Calculated properties

Q: What does r²SCAN give for In3O4 (Fd-3m, #227)?
A: The atomic volume is 14 Å³/atom.

Task: estimate the r²SCAN+rVV10 result for Tl2In10Sn3Te19 (C2, #5).
Answer: atomic volume 36 Å³/atom

Task: estimate the r²SCAN result for YMgSi2O5N (C2, #5).
Answer: atomic volume 11 Å³/atom

Q: What does HSE06 give for KTaSe2 (P63/mmc)?
A: The atomic volume is 22 Å³/atom.

Q: What does r²SCAN+rVV10 give for Zn7CoTe8 (Pmm2, #25)?
A: The atomic volume is 28 Å³/atom.

Task: estimate the r²SCAN result for MgPtO3 (C2/m, #12).
Answer: atomic volume 11 Å³/atom

Q: What does HSE06+D3 give for PtGa2Te4 (I4/m)?
A: The atomic volume is 27 Å³/atom.

Q: What does r²SCAN give for LiMg4Cd2Ga (I4/mcm, #140)?
A: The atomic volume is 20 Å³/atom.